First-principles data

Zn at the Σ3 (112)[1-10] symmetric tilt grain boundary in bcc W, one solute atom per 0.74 nm² by RPBE (remark: the same calculation in r2SCAN missed its lab check) → segregation energy from a substitutional site in bulk W (negative if bound) (most stable site) -0.27 eV